Computed values

formula; case; functional; remark; lower limit of the decadic logarithm of the Ru(0001)/clean Al2O3 uptake rate ratio at 150 °C; lower limit of the decadic logarithm of the Ru(0001)/clean Al2O3 uptake rate ratio at 250 °C; lower limit of the decadic logarithm of the Ru(0001)/clean Al2O3 uptake rate ratio at 350 °C; upper limit of log10[r(Ru(0001))/r(bare Al2O3)] at 150 °C; upper limit of log10[r(Ru(0001))/r(bare Al2O3)] at 250 °C; upper limit of log10[r(Ru(0001))/r(bare Al2O3)] at 350 °C
bare Ru(0001) surface versus the bare amorphous Al2O3 surface; initial uptake of tricarbonyl(2,3-dimethylbutadiene)ruthenium with no inhibitor, 10 Pa precursor partial pressure; transition-state theory on optB88-vdW//r²SCAN+rVV10 (no better than guessing on published processes); "r2SCAN+rVV10 missed its lab check on sticking probabilities; first steps on ideal surfaces, not a film's selectivity; one patch of a glass that a learned potential made; the limits are for a further step that takes 1 s or no time; this approach missed its lab check on selectivity; uptake on Ru(0001) may be too high"; 0.0; 0.4; 1.1; 4.6; 4.8; 5.0